Na3Ir4Ge4 (I-43m), (211) surface / DFT (PBEsol) / surface energy 1.2 J m-2
MnZnSi₂O₆ (C2/c, no. 15) / HSE06 hybrid DFT (remark: the magnetic order is undecided) / magnetic moment per atom 0.0 μB/atom
Ta3Ga2C (P4132) / r2SCAN meta-GGA / E_form -0.4 eV atom⁻¹
V₈CrCa₇O₁₆ (P1, no. 1) / HSE06 hybrid DFT / magnetic moment per atom 0.0 μB/atom